Calculated properties

HgMnO4V (No. 63)
functional: r²SCAN
magnetic moment: 0.0 μB per atom

Ga3Ni2PtZr3 (No. 190)
functional: GGA-PBE
magnetic moment: 0.0 μB per atom

S3SeSnV (No. 156)
functional: PBE+rVV10L
magnetic moment: 0.2 μB per atom

D019 Co3Mo
functional: GGA-PBE
magnetic moment: 0.2 μB per atom